Simulation summary

- Be4SiAs2Se3 in I-4m2: r²SCAN atomic volume 17.9 Å3/atom
- K2CaSi4 in Pmmn: HSE06 atomic volume 29.0 Å3/atom
- RbCoMn2O6 in P-31m: r2SCAN+U atomic volume 14.1 Å3/atom
- Ga3AlP4 in Pmn2_1: HSEsol atomic volume 20.0 Å3/atom